At the WC level, CsRbTl2Cl6 (F-43m) (remark: doubtful: it includes the strain energy of another functional's geometry) shows a mixing energy relative to CsTlCl3 and RbTlCl3 in the Fm-3m structure of 0.023 meV/atom.